* hcp Ru Σ7 (0001) twist grain boundary containing Ni, one solute atom per 1.33 nm²: RPBE (remark: the same calculation in r2SCAN missed its lab check) E_seg at the most favorable segregation site, relative to a substitutional site in bulk Ru (negative if bound) -0.36 eV